Simulation summary

the gas-phase dissociative ionization e⁻ + Hf(NEt2)3 → Hf(NEt2)2⁺ (rearranged) + NEt2 + 2 e⁻ by r2SCAN-D4//ωB97X-D3(BJ) (remark: not checked against measurements) → thermochemical threshold at 0 K 8.84 eV
gas-phase dissociative ionization e⁻ + SnCl3(NHMe) → SnCl3⁺ + NHMe + 2 e⁻ by ωB97M-V//ωB97X-D3(BJ) (remark: not checked against measurements) → thermochemical threshold at 0 K 11.40 eV
gas-phase dissociative electron attachment e⁻ + AlCl2(OEt) → AlCl2⁻ + OEt by PBE0-D3(BJ)//ωB97X-D3(BJ) (remark: not checked against measurements; a structure keeps a stray imaginary mode) → thermochemical threshold at 0 K 2.29 eV
gas-phase ion-pair dissociation e⁻ + MoF3(NH2) → MoF2(NH2)⁺ + F⁻ + e⁻ by ωB97M-V//ωB97X-D3(BJ) (remark: not checked against measurements) → thermochemical threshold at 0 K 9.66 eV